Computed values

- monoclinic HfO2 in P21/c, vacancy of Hf next to interstitial H, charge -1, atom: Hf with 6 O at 2.03 to 2.21 Å, 3.5 Å from the defect: r²SCAN net Bader charge on Hf in the ground state 2.61 e, change in Hf Bader charge relative to the perfect crystal -0.04 e